At the r2SCAN+U level, Ba₃Bi₂MnO₉ (P-3m1, #164) shows a Ba 5d projected DOS at the Fermi level (states/eV per Ba atom) of 0.001, a Bi 6s projected DOS at the Fermi level (states/eV per Bi atom) of 0.078, a Bi 6p projected DOS at the Fermi level (states/eV per Bi atom) of 0.022, a Mn 3d projected DOS at the Fermi level (states/eV per Mn atom) of 0.28 and an O 2p projected DOS at the Fermi level (states/eV per O atom) of 0.060.